Formula, Space group, Functional, Average linear CTE at 300 K (r2SCAN) [ppm/°C], Linear thermal expansivity α averaged from 300 K to 1000 K using the r2SCAN meta-GGA [ppm/°C], Average Grüneisen parameter at 300 K (r2SCAN), Thermal pressure coefficient αK_T at 300 K calculated with r²SCAN [MPa/K]
Ni3P2 (nickel phosphide), C2/m, "r2SCAN, quasi-harmonic to first order", 13.6, 14.7, 2.08, 6.62